r2SCAN meta-GGA gives the Bi_Cd defect in hawleyite (cadmium monosulfide) an unpaired-spin count for q = +1 of 0.0 and an unpaired-spin count for q = 0 of 1.

BEEF-vdW on rev-vdW-DF2 geometries gives an ordered monolayer of the thiol C10H5F17S (R-SH → RS* + ½ H2, R = 1H,1H,2H,2H-perfluorodecyl) on bare CoSi2(111), ending in a Si-Co-Si trilayer (2.73 molecules per nm², 1 per cell) (remark: this kind of calculation missed its lab check; such changes were mostly too negative) a work function shift ΔΦ on coating of -0.13 eV.

r2SCAN meta-GGA gives diffusion of the pair of substitutional Cl and a vacancy on Cu sites along the (101)[010] symmetric tilt grain boundary in θ-CuAl2 (remark: not checked against measurements; the defect's lowest form includes an antisite, and might come apart; a path might leave an antisite behind; a lower structure of the clean boundary exists; a lower path may exist) a diffusion barrier along [010] of 2.46 eV, a diffusion barrier along [-101] of 2.46 eV, a minimum migration barrier over directions, relative to the bulk value of 1.09 eV and a migration barrier in the easiest direction minus the bulk's, plus the segregation energy of -0.37 eV.

HSE06 on r2SCAN geometries gives an O atom (bonded to 1 In, 1 Ga and 1 Zn at 1.82 to 2.08 Å) in non-crystalline In–Ga–Zn oxide with [In]:[Ga]:[Zn] = 1:3:6 (defect-free, quenched sample 7) (remark: such values missed their lab check; a learned potential made the glass) a NQCC C_Q for ¹⁷O of 5.22 MHz.

DD-r2SCAN + one-dimensional multiphonon theory with HSE06 coupling predicts that La on Zr's site in ZrSiO4 (I41/amd) (net spin 2 μB at charge +1 and 1 μB at charge 0) (remark: the carrier changes its orbital on the way; from an extrapolated curve; near or past the s-wave limit, so it only shows fast capture; such values missed their lab check badly, and real capture can be far faster) has a hole capture cross section by direct multiphonon emission at 300 K for the defect in charge state 0 of 1.6e-14 cm².

DFT (PBEsol) gives Pd_6 on TiN(111):O, with O in all sites of the next N layer (unreacted with the surface) (remark: the same calculation in r2SCAN+rVV10 missed its lab check; an idealized termination) an energy difference between heaped or upright and flat-lying structures (former minus latter) of -1.69 eV.

r2SCAN meta-GGA gives tantalum trialuminide (No. 139) (D022 structure, under a constant hydrostatic tension of 2 GPa, in tension along [100], other stresses relaxed, stress and strain counted from the hydrostatic state) a lowest normal-mode frequency of a small supercell at tensile strain ε = 10% (centre-of-mass translations omitted, negative for an unstable mode) of 1.89 THz and a lowest normal-mode frequency of a small supercell at tensile strain ε = 12.5% (centre-of-mass translations omitted, negative for an unstable mode) of 1.16 THz.

r2SCAN ΔSCF on r2SCAN+rVV10 geometries gives an F atom (in F5Mo; bonded to Mo; F-Mo 1.85 Å) of reacted MoF6 (split into F5Mo (on Hf and O) and F (on Hf)) on fluorinated monoclinic HfO2(001) surface with 7.6 bridging F atoms per nm² (coverage 0.95 per nm²) (remark: its lab check passed, but had no case like this; one of several forms of this termination; the surface is metastable, as it has a lower form; other products may be lower; less sure, as electrons probably drifted into a level that the hole pulls down) a F 1s core-level binding energy (CLBE, from the surface's pre-adsorption vacuum level, aligned to one measured peak) of 690.91 eV.

r2SCAN+rVV10 predicts that the reaction O-H* + Al(iPr)3 → O-Al(iPr)2* + C3H8 (first ligand exchange) on α-Al2O3(0001) hydroxylated to 15.3 bridging OH/nm² (1.37 nm² cell) (remark: the saddle covers only part of the step) has a change in the supercell dipole moment along the outward surface normal from the pre-reaction surface to the TS of -0.28 e Å.

DFT (PBEsol) predicts that antipolar orthorhombic (Pbca) HfO2 with S on 6.25% of the anion sites (stress-free, Hf32O60S4 cell) (remark: not checked against measurements) has an energy relative to the polar orthorhombic Pca2_1 phase of -31.4 meV per formula unit.

LAK on r2SCAN geometries predicts that a Zn atom (bonded to 4 O; 3.74 Å from the defect) at an O vacancy with one H 4.0 Å away (charge -1; as H on metal; the missing O was bonded to 2 Ga and 2 Zn; the metals nearest to the vacant site are Ga at 1.3 Å, Zn at 1.8 Å, Zn at 2.1 Å, Zn at 3.2 Å and Zn at 3.4 Å) in amorphous Ga-Zn-O with Ga:Zn = 1:1 (remark: such values missed their lab check; a learned potential made the glass; metals trap two of the electrons) has an electric quadrupole interaction constant C_Q(⁶⁷Zn) of 16.3 MHz.

HSE06 hybrid DFT gives Ge on Si's site next to Zr on Si's site in α-quartz SiO2 (P3221) (net spin 0 μB at charge 0 and 1 μB at charge -1) (remark: the same atoms are lower as another defect; the pair isn't bound at some charges) a generalized coordinate change ΔQ, charge states 0/-1 of 8.91 amu^½ Å and a peak atomic displacement for the 0/-1 charge-state pair of 0.80 angstrom.

HSE06 hybrid DFT gives Ga on Zr's site next to Hf on Zr's site in monoclinic ZrO2 (P21/c) (charge 0, spin 1/2, about C1 symmetry, nucleus: O with 3 Zr at 2.03 to 2.18 Å, 2.93 Å from the atom with the most spin) (remark: a lower, rearranged state exists) a ¹⁷O isotropic hyperfine coupling constant of -4.05 MHz, an A_dip(¹⁷O) (A∥ = A_iso + 2A_dip) of -4.38 MHz, an eQV_zz/h at the ¹⁷O nucleus of -0.96 MHz, an asymmetry parameter of the electric-field-gradient (EFG) tensor of 0.57, a net spin within the atom's Voronoi cell of 0.024 electrons and a PAW-sphere s spin population of the atom of 0.001 electrons.

ωB97M-V/SMD//B3LYP-D4 gives the aqueous cleavage of the Si-H bond of SiH-H on an edge of a ten-atom cage cut from silicon and capped with H, as on a (100) face (a cluster model of silicon) by acid hydrolysis with H3O⁺ (3 further explicit waters, etchant at 1 mol/L, direct path with no adduct) (remark: this method missed its lab check; probably too high, as the hydronium must stay beside the bond) a Gibbs energy of activation at 25 °C taken as the largest increase from the reactants or any preceding minimum of 135.0 kJ mol⁻¹, a per-bond log10 TST rate (rate in s⁻¹) for 1 M etchant at T = 25 °C of -10.9 and a base-10 logarithm of the second-order rate constant per bond in L/(mol·s) from the Eyring equation at 25 °C and infinite dilution of -10.9.

r2SCAN on PBEsol geometries gives randomly distributed substitutional Ag on Al sites in aluminium (No. 225) (2.9 per 100 lattice sites) a density of states at the Fermi level of 0.37 states/(eV atom).

HSE06 ΔSCF on r2SCAN geometries predicts that S on Si's site next to interstitial Ni in diamond cubic Si (Fd-3m) (charge 0, atom: Si with 1 Ni at 2.29 Å, 3 Si at 2.35 to 2.40 Å and 1 S at 2.37 Å, 2.3 Å from the defect) (remark: such values missed their lab check; one k-point can split like atoms by about 0.3 eV; the frozen core may make Si's shifts 10 to 20% too large) has a Si 2p core-level shift relative to the perfect crystal of 0.68 eV.

r2SCAN meta-GGA predicts that the Cd_Ti defect in titanium diboride (No. 191) has a net Bader charge of cadmium of 0.78 e, a magnetic moment on the Cd atom of 0 μ_B, a relaxation volume ΔV_rel of 6.7 Å^3, a d_min(Cd-B) of 2.44 angstrom and a d_min(Cd-Ti) of 3.02 angstrom.

DD-r2SCAN predicts that the Os_Ti defect in tetragonal strontium titanium trioxide (net spin 3 μB at charge +1 and 2 μB at charge 0) (remark: depends on the cell's size; may include a distortion of the host itself; such values missed their lab check) has an energy released on relaxing charge state +1 from the equilibrium geometry of charge state 0 to its own of 0.86 eV, a Huang–Rhys factor on the q = +1 potential energy surface, starting from the q = 0 structure of 16, an effective phonon energy at charge +1, +1/0 configuration coordinate of 44 meV, an energy released on relaxing charge state 0 from the equilibrium geometry of charge state +1 to its own of 0.81 eV, a Huang–Rhys factor on the q = 0 potential energy surface, starting from the q = +1 structure of 14 and an effective phonon energy at charge 0, +1/0 configuration coordinate of 45 meV.

optB88-vdW//rev-vdW-DF2 predicts that the reaction CH3CH(CH3)OH* → CH3CH(CH3)O* + H* on Ru(0001) precovered with 1.3 dmbd per nm² (1.59 nm² cell, dmbd: 2,3-dimethylbutadiene) (remark: the same calculation in rev-vdW-DF2 missed its lab check on clean surfaces' barriers; the clean surface's cell may differ in width) has an E_TS(covered) − E_TS(clean), both relative to the gas phase of -0.15 eV.

HISS gives N on Si's site near the interface of SiO2 on Si(001) (model 3) (0.8 Å into the amorphous SiO2 from interface 1) (remark: one site in one model; includes a wider rearrangement of the stack; its rebonding leaves an atom further out short of a bond; the same calculation in HSE06 missed its lab check) an E(+1/0) − E_V, with E_V of Si of 0.51 eV and an E(0/-1) − E_V, with E_V of Si of 1.25 eV.

r2SCAN+rVV10//rev-vdW-DF2 predicts that an adsorbed Cl atom on Si-terminated tetragonal WSi2(112) in the presence of preadsorbed I (4.8 atoms nm⁻²) (1.24 nm² cell) (remark: the same calculation in rev-vdW-DF2 missed its lab check on clean surfaces; the surface itself rearranges; the layer rearranges into a higher form than its reference, and a lower one may exist) has an adsorption energy E_ads (negative = bound) of -2.91 eV and a change in adsorption energy relative to the clean surface (positive = weaker binding) of 1.02 eV.

r2SCAN+rVV10 gives the band of the symmetric N-C stretch of CH3 bonded to N (3 modes per cell) at the reacting site after the step N-H* + Hf(NMe2)4 → N-Hf(NMe2)3* + HNMe2 on AlN(10-10) with all Al on-top sites singly occupied by NH2 and all N on-top sites by H (0.9 nm² cell) (remark: noisy force constants; the product may have lower forms) a harmonic frequency ω of the band's lowest-frequency mode of 960 cm⁻¹ and a harmonic vibrational frequency of the band's highest mode of 990 cm⁻¹.

CCSD(T)//ωB97X-D3(BJ) predicts that the gas-phase dissociation WO2Et2 → WO2Et + C2H5 (remark: not checked against measurements) has a ΔE_diss(0 K) of 3.21 eV.

r2SCAN with HSE06 band edges predicts that the C_i defect in ZnMgO2 (No. 26) (an ordered alloy) (remark: a lower state may be missing; a further charge may be stable) has a minimum stable charge q_min of 0.00 e.

LAK ΔSCF on r2SCAN geometries gives a Ga atom (neighbours O at 1.83, 1.88, 1.89 and 1.89 Å; nearest metal Ga at 3.10 Å; 1.94 Å from the defect) at an O vacancy (charge +2; the missing O was bonded to 2 In and 1 Ga; nearest metals Ga at 1.9 Å, In at 2.5 Å, In at 2.8 Å, In at 3.2 Å and In at 3.6 Å) in amorphous In-Ga-O with In:Ga = 2:1 (remark: not checked against measurements; a learned potential made the glass; includes a lasting rearrangement of the glass; without the cell's charged background, about 0.2 eV higher per unit of positive charge) an E_B(Ga 2p) − ⟨E_B(Ga 2p, defect-free film)⟩ of 0.16 eV.

B3LYP-D4/C-PCM gives the second transition state in the aqueous cleavage of the Si-H bond of SiH(OH)2-H by OH⁻ (3 further explicit waters, etchant at 1 mol/L, associative path; at this point: Si-H breaks) a silicon–hydrogen separation along the bond to the leaving group of 2.121 angstrom and an imaginary frequency (absolute value) of 269 cm⁻¹.

r2SCAN+rVV10 on rescaled rev-vdW-DF2 geometries gives Zr in place of one N atom in the top plane of the N-terminated ε-TaN(10-11) surface (Zr relaxes off the site) (remark: the same calculation in rev-vdW-DF2 missed its lab check on pure metals) a Zr-for-N substitution energy vs. solid Zr (Zr source) and NH3(g) less 3/2 H2 (N sink) of 2.68 eV.

rev-vdW-DF2 predicts that the decomposition of surface-bound CH3NCH to surface-bound CH2NCH and H on Si-terminated IrSi(011) (b < a < c) bearing an Si precoverage of 7.6 per nm² (1.57 nm² cell) (remark: this method missed its lab check on clean surfaces' barriers; the surface itself rearranges) has a forward barrier E_a,fwd, referenced to the adsorbed reactant of 1.13 eV, an E_a,rev (from separately adsorbed products) of 0.76 eV and an E_TS(covered) − E_TS(clean), both relative to the gas phase of -1.00 eV.

harmonic transition-state theory on rev-vdW-DF2 gives decomposition of surface-bound Rh(cyclo-C(CH2)CHCHCHCH) to adsorbed Rh and adsorbed cyclo-C(CH2)CHCHCHCH on rhodium (100) (remark: this method missed its lab check on barriers; an adsorbate's ring lies on the surface, and has nearly left its metal) a log10 of the forward rate constant in s⁻¹ at 200 °C of 5.2, a log10 of the forward rate constant in s⁻¹ at 300 °C of 6.5 and a log10 of the forward rate constant in s⁻¹ at 400 °C of 7.4.

PBEsol on r2SCAN geometries gives Pt diffusing by the vacancy mechanism in tungsten hemicarbide (No. 162) (on W's site, paired with a vacancy of W, rich limits set by the pure elements or spontaneous vacancies, ignoring other compounds) (remark: the same calculation in r2SCAN missed its lab check; diffusion in real samples may be far faster) a W-rich activation energy for diffusion via equilibrium vacancies of 4.49 eV and a C-rich activation energy for diffusion via equilibrium vacancies of 4.38 eV.

PBE0-D3(BJ)/SMD//B3LYP-D4 predicts that the aqueous cleavage of the Hf-O bond of Hf(OH)3-OTi(OH)3 (a cluster model of doped or mixed HfO2) by HF with H3O⁺ (3 further explicit waters, etchant at 1 mol/L, its parts already together, an alternative to the lowest path found, a path on which the metal first binds the new group) (remark: this method missed its lab check; the metal has fewer neighbors than in many solids, so may react far more easily than its film; the metal may hold too few waters; ωB97M-V's barriers on metals are below measured ones; forms with a further bridge, which can be much lower, were left out) has a Gibbs energy of activation at 25 °C taken as the largest increase from the reactants or any preceding minimum of 77.1 kJ mol⁻¹.

RPBE//r2SCAN+rVV10 predicts that the etch step *Ga + *OH + HBr(g) → *Ga-Br + H2O(g) (HBr turning OH into H2O) on Ga2O3(010) (β phase) with a hydroxylated surface of 5.8 terminal and 5.8 bridging OH per square nanometre (1.37 nm² cell) (remark: not checked against measurements) has a pre-reaction adsorption energy (negative = favorable) of 0.23 eV, a reaction energy from separated reactants to separated products of -0.01 eV, a reaction energy ΔE at the most favourable site found (isolated reactants to isolated products) of -0.62 eV and an energy of the adsorbed products relative to the separated reactants of -0.58 eV.